Computed values

GaN, vacancy–In complex (Va_N–In_Ga), charge +2, spin 1/2, about Cs symmetry, nucleus: Ga with 4 N at 1.94 to 1.95 Å, 3.29 Å from the atom with the most spin, mean of 2 alike / PBEsol on HSE06 geometries (remark: the sign means little, as η is near 1) / ⁶⁹Ga quadrupole coupling constant 5.31 MHz